Calculated properties

## cubic NbFe4Rh (No. 216), tetrahedral spin order
PBEsol results
net magnetic moment: 0.00 μB per atom

## rhombohedral MnIr2Zn (No. 166)
MACE-MPA-0 (machine-learned potential) results
volume: 13.8 Å³ per atom